DFT results

The band of the torsion of CH3 bonded to C (mixed with the Hf-N stretch of N bonded to two C and Hf; one mode per cell) at the reacting site before the step (O)2Hf(NEtMe)2* + H2O → (O)2Hf(NEtMe)(OH)* + HNEtMe (earlier: Hf(NEtMe)4 binds at O-H and loses NEtMe as HNEtMe, then the grafted group loses NEtMe as HNEtMe to another O-H) on amorphous SiO2 with 4.1 OH per nm² (1.5 nm² cell) was studied in rev-vdW-DF2 (remark: not checked against measurements; one small patch, and a learned potential made the glass; less sure, as it couples to atoms that were held), where its infrared intensity (per cell, field normal to the surface) equals 0.5 km/mol.